First-principles data

HSE06 predicts that Ga2CuLiSe2S2 (space group C2) (+1.2% biaxial strain in the (010) plane) (remark: without LO-TO splitting) has a highest phonon wavenumber at q = 0 (without LO–TO splitting) of 368 cm-1.

PBEsol predicts that AuRbCsF6 (space group Cm) (+2% biaxial strain in the (010) plane) (remark: without LO-TO splitting) has a highest phonon wavenumber at q = 0 (without LO–TO splitting) of 568 cm-1.